Computed values

Calculations on the reaction MoCl5 → MoCl4* + Cl* at a full inhibitor layer of phenol (bound by phenol → C6H5O* + ½ H2; 5.6 per nm²) on bare TiN(100) (1.78 nm² cell, gas at 10 Pa) with transition-state theory on optB88-vdW//r2SCAN+rVV10 (remark: not checked against measurements; from a constrained structure, not a true saddle; its electronic state is in doubt; the adsorbed precursor is ionized, so this holds only at about one per cell; the top may be a constrained point on the way into the layer; with estimated vibrations) yield an Arrhenius activation energy Ea with the adsorbed state as initial state, T = 400 °C of 5.24 eV and a log10[k(400 °C)/s⁻¹] for the adsorbed precursor state reacting of -28.5.
Calculations on the reaction AlEt3 → C6H14Al* + H* (by C-H scission; AlEt3 = triethylaluminium) at a full inhibitor layer of butanethiol (bound by BuSH → C4H9S* + ½ H2; 6.1 per nm²), less one molecule per cell, on clean W(110) surface (1.48 nm² cell, gas at 10 Pa) with transition-state theory on optB88-vdW//r2SCAN+rVV10 (remark: not checked against measurements; from a constrained structure, not a true saddle; its electronic state is in doubt; the inhibitors move aside, over an unknown barrier; the reference layer relaxed to a lower form; the top may be a constrained point on the way into the layer; with estimated vibrations) yield an Arrhenius activation energy Ea with the adsorbed state as initial state, T = 250 °C of 1.35 eV and a log10[k(250 °C)/s⁻¹] for the adsorbed precursor state reacting of -2.9.
Calculations on the reaction AlEt3 → C6H14Al* + H* (by C-H scission; AlEt3 = triethylaluminium) at a full inhibitor layer of aniline (bound by aniline → C6H6N* + ½ H2; 5.4 per nm²), less one molecule per cell, on clean Cu(111) surface (1.48 nm² cell, gas at 10 Pa) with transition-state theory on r2SCAN+rVV10 (remark: not checked against measurements; with estimated vibrations) yield an Arrhenius activation energy Ea with the adsorbed state as initial state, T = 250 °C of 0.95 eV, a log10 of the pre-exponential factor for the reaction from the adsorbed state in s⁻¹ at 250 °C of 12.5, a log10[k(250 °C)/s⁻¹] for the adsorbed precursor state reacting of 3.4, a lg(k_rev/s⁻¹), T = 250 °C of 10.1 and a log10 γ (γ = reaction probability per collision) at 250 °C of -8.3.
Calculations on the reaction MoOF3* + H2 → MoHOF2* + HF on amorphous HfO₂ with an OH density of 6.7 per nm², holding the product of O-H* + MoOF₄ → O-MoOF₃* + HF (1.19 nm² cell, gas at 10 Pa) with transition-state theory on r2SCAN+rVV10 (remark: not checked against measurements; an unconfirmed saddle; one patch of a glass that a learned potential made; the precursor's own reaction is doubtful; with estimated vibrations) yield an Arrhenius activation energy Ea with the adsorbed state as initial state, T = 250 °C of 1.13 eV, a log10 of the pre-exponential factor for the reaction from the adsorbed state in s⁻¹ at 250 °C of 12.0, a log10[k(250 °C)/s⁻¹] for the adsorbed precursor state reacting of 1.0 and a log10 γ (γ = reaction probability per collision) at 250 °C of -14.4.
With transition-state theory on rev-vdW-DF2//r2SCAN+rVV10, we obtain for the reaction C3H9Si* + HNMe2 → C5H15NSi + H* (HNMe2 = dimethylamine) at a full inhibitor layer of (dimethylamino)trimethylsilane (bound by SiMe3(NMe2) + H* → SiC3H9* + C2H7N; 0.7 per nm²) on methylated amorphous SiO₂ as a model for SiOCH, with 2.8 Si–CH₃ nm⁻² and 1.4 OH nm⁻² (1.45 nm² cell, gas at 10 Pa) (remark: r2SCAN+rVV10 missed its lab check on layers' densities and losses; a higher saddle may lie on the way; one patch of a glass that a learned potential made; the slab may have a lower form) an Arrhenius activation energy Ea with the adsorbed state as initial state, T = 250 °C of 1.01 eV, a log10[k(250 °C)/s⁻¹] for the adsorbed precursor state reacting of 0.6, a lg(k_rev/s⁻¹), T = 250 °C of 7.1 and a log10 γ (γ = reaction probability per collision) at 250 °C of -12.8.
With transition-state theory on optB88-vdW//r2SCAN+rVV10, we obtain for the reaction MoO2Cl2 → MoO2Cl* + Cl* at a full inhibitor layer of pyridine (bound by pyridine → C5H4N* + ½ H2; 4.2 per nm²), less one molecule per cell, on clean Pt(111) surface (1.67 nm² cell, gas at 10 Pa) (remark: not checked against measurements; with estimated vibrations) an Arrhenius activation energy Ea with the adsorbed state as initial state, T = 400 °C of 0.12 eV, a log10[k(400 °C)/s⁻¹] for the adsorbed precursor state reacting of 12.3, a lg(k_rev/s⁻¹), T = 400 °C of 12.5 and a lg(rf / s⁻¹) per site, reverse reaction excluded, T = 400 °C of 4.2.
Calculations on the reaction Ru(tmm)(CO)3 → Ru(tmm)(CO)2* + CO* (Ru(tmm)(CO)3 = tricarbonyl(trimethylenemethane)ruthenium) at a full inhibitor layer of diethyl disulfide (bound by Et2S2 → 2 C2H5S*; 2.5 per nm²) on clean Ru(0001) surface (1.57 nm² cell, gas at 10 Pa) with transition-state theory on optB88-vdW//r2SCAN+rVV10 (remark: not checked against measurements; from a constrained structure, not a true saddle; the inhibitors move aside, over an unknown barrier; the top may be a constrained point on the way into the layer; with estimated vibrations) yield an Arrhenius activation energy Ea with the adsorbed state as initial state, T = 250 °C of 0.94 eV, a log10[k(250 °C)/s⁻¹] for the adsorbed precursor state reacting of 3.4, a lg(k_rev/s⁻¹), T = 250 °C of -1.5 and a lg(rf / s⁻¹) per site, reverse reaction excluded, T = 250 °C of -6.1.
With transition-state theory on optB88-vdW//r2SCAN+rVV10, we obtain for the reaction Mo(PhEt)(PhEt·H)* + H2 → MoH(PhEt)* + PhEt·H2 on amorphous TiO₂ (4.1 OH per nm²) after chemisorption of Mo(PhEt)2 as O-Mo(PhEt)(PhEt·H)* at O-H* sites, with no ligand released (1.46 nm² cell, gas at 10 Pa) (remark: not checked against measurements; a lower path may exist; one patch of a glass that a learned potential made; other bonds change too; the precursor's own reaction is doubtful) an Arrhenius activation energy Ea with the adsorbed state as initial state, T = 250 °C of 0.88 eV, a log10[k(250 °C)/s⁻¹] for the adsorbed precursor state reacting of 2.2, a lg(k_rev/s⁻¹), T = 250 °C of 12.9 and a log10 γ (γ = reaction probability per collision) at 250 °C of -11.2.
Calculations on the reaction MoO2Cl2 → MoOCl2* + O* at a full inhibitor layer of aniline (bound by aniline → C6H6N* + ½ H2; 3.9 per nm²) on 0.50 ML O/Mo(110) in the (2×1) phase (3-fold hollow sites) (1.82 nm² cell, gas at 10 Pa) with transition-state theory on r2SCAN+rVV10 (remark: not checked against measurements; from a constrained structure, not a true saddle; the top may be a constrained point on the way into the layer; with estimated vibrations) yield an Arrhenius activation energy Ea with the adsorbed state as initial state, T = 400 °C of 1.07 eV, a log10 of the pre-exponential factor for the reaction from the adsorbed state in s⁻¹ at 400 °C of 11.0, a log10[k(400 °C)/s⁻¹] for the adsorbed precursor state reacting of 3.0, a lg(k_rev/s⁻¹), T = 400 °C of 4.6 and a lg(rf / s⁻¹) per site, reverse reaction excluded, T = 400 °C of -6.1.
Calculations on the reaction N-H* + Al(iBu)3 → N-Al(iBu)2* + isobutane (Al(iBu)3 = triisobutylaluminium) on amorphous Si3N4 with 4.3 NH2 and 4.3 NH per nm² (2.33 nm² cell, gas at 10 Pa) with transition-state theory on ωB97M-V//r2SCAN+rVV10 (remark: r2SCAN+rVV10 missed its lab check on sticking probabilities; a lower path may exist; its edge-sharing tetrahedra may be unusually reactive; one patch of a glass that a learned potential made; the slab has a lower form) yield an Arrhenius activation energy Ea with the adsorbed state as initial state, T = 250 °C of 1.23 eV, a log10[k(250 °C)/s⁻¹] for the adsorbed precursor state reacting of -1.1, a lg(k_rev/s⁻¹), T = 250 °C of -9.4 and a log10 γ (γ = reaction probability per collision) at 250 °C of -2.0.
With transition-state theory on HSE06-D3(BJ)//r2SCAN+rVV10, we obtain for the reaction O-H* + MoO2Cl2 → O-MoO2Cl* + HCl at a full inhibitor layer of pinacolborane (bound by HBpin + H* → BC6H12O2* + H2; 2.7 per nm²), less one molecule per cell, on a-Al₂O₃ with a surface OH coverage of 7.2 per nm² (1.11 nm² cell, gas at 10 Pa) (remark: not checked against measurements; one patch of a glass that a learned potential made; the slab has a lower form; with estimated vibrations) an Arrhenius activation energy Ea with the adsorbed state as initial state, T = 400 °C of 1.01 eV, a log10[k(400 °C)/s⁻¹] for the adsorbed precursor state reacting of 5.6 and a log10 γ (γ = reaction probability per collision) at 400 °C of -0.7.